{"compound": "SnGaMo4C2", "space_group": "P-6m2", "method": "r²SCAN", "ε2^inter(3 eV)": 15, "ε2^inter(5 eV)": 12}